DFT results

crystal & space group & case & method & formation energy in the +1 charge state with the Fermi level at the valence band maximum [eV] & formation energy in the -1 charge state with the Fermi level at the valence band maximum [eV] \\
\hline
MgZn7Se8 & F-43m & F on Se's site, site 16e at 0.13 0.13 0.13, in the growth that favours it most & r2SCAN with HSE06 band edges & 0.33 & 4.46 \\